Calculated properties

Compound; Space group; Method; Formation energy from the elements [eV atom⁻¹]; experiment
LiNiN; P-6m2; DFT (PBE); -0.06; -
RbSeO2F; Cc; r2SCAN meta-GGA; -1.66; -
hafnium silicon telluride; P-3m1; rev-vdW-DF2; -0.56; -
Bi2Li3Na; P63/mmc; r2SCAN meta-GGA; -0.51; -
NaBaLaCl6; P3; r2SCAN meta-GGA; -2.69; -
Cd2PI; Pmc21; r2SCAN meta-GGA; -0.40; -
LaRaLiCl6; P3; r2SCAN+rVV10; -2.69; -
strontium hydride fluoride; P4/nmm; r2SCAN meta-GGA; -2.38; -
GaNaSi2; I-42d; DFT (PBE); -0.02; -
Cu3NbSe4; I-42m; r2SCAN+rVV10; -0.43; -
Sn3InIrRu; R3m; r2SCAN meta-GGA; -0.16; -
Ca2Nb3O6I; P-3c1; r2SCAN meta-GGA; -2.70; -
TaLiNa2S4; I-42m; r2SCAN meta-GGA; -1.31; -
SrCs2H4; I4/mmm; r2SCAN+rVV10; -0.44; -
Li2Be3Ge; R-3m; r2SCAN meta-GGA; 0.01; -
Al6SiP; Fm-3m; r2SCAN meta-GGA; 0.18; -
α-molybdenum diboride; P6/mmm; r2SCAN meta-GGA; -0.27; formation enthalpy = -96.3 kJ/mol (hexagonal, 298 K)
CdZn2O3; Cmc21; r2SCAN meta-GGA; -1.49; -
Pt2Ca2Si; C2/c; DFT (PBEsol); -1.00; -
niobium trisulfide-I; -; r2SCAN+rVV10; -0.95; -
WReP; Pnma; r2SCAN meta-GGA; -0.11; -
SrPt5; P6/mmm; r2SCAN meta-GGA; -0.59; -
Ba2LuBiO6; Fm-3m; HSE06 hybrid DFT; -2.46; -
antimonyl iodide; P21; r2SCAN meta-GGA; -0.93; -
ThCO4; I41/amd; r2SCAN meta-GGA; -2.58; -
RbSO4F; P-1; r2SCAN+rVV10; -1.47; -
Li2NiGa; F-43m; r2SCAN meta-GGA; -0.26; -
Al6SrSi4; R-3c; DFT (PBEsol); 0.03; -
Rh3Ca3NaH12; R-3m; r2SCAN meta-GGA; 0.24; -
Zr3Ru; P4/mmm; r2SCAN meta-GGA; -0.32; -
Zn3Mg2Si4P9; C2; r2SCAN meta-GGA; -0.40; -
Rb2BiReO6; R3m; r2SCAN meta-GGA; -1.67; -